[BEEF-vdW] TlAgSe (space group P4/nmm): incompressibility = 23 GPa
[PET-MAD-S 1.6 (machine-learned potential)] NiTl2F6 (space group P-3m1): incompressibility = 29 GPa
[PET-MAD-S 1.6 (machine-learned potential)] Nb10Ga7 (space group P-31m): incompressibility = 147 GPa
[PET-OMat-S (machine-learned potential)] AlSc4N5 (space group R-3m): incompressibility = 199 GPa
[PET-OMat-S (machine-learned potential)] HgMg2S3 (space group P3m1): incompressibility = 53 GPa
[r²SCAN] NaBiTi2O6 (space group C2/m): incompressibility = 72 GPa
[rVV10] NbSnPt2S8 (space group P2/m): incompressibility = 45 GPa
[SevenNet-l3i5 (machine-learned potential)] In5AlP4As2 (space group P3m1): incompressibility = 60 GPa
[GGA-PBEsol] Na2MgSnSSe3 (space group Cm): incompressibility = 31 GPa
[r²SCAN] Mn4Pd8MgGaBi2 (space group C2/m): incompressibility = 113 GPa
[PET-OMat-S (machine-learned potential)] Al4PAsSb2 (space group I-42m): incompressibility = 59 GPa
[r²SCAN] VCu3 (space group P63/mmc), same cell size and shape as VPd3: incompressibility = 61 GPa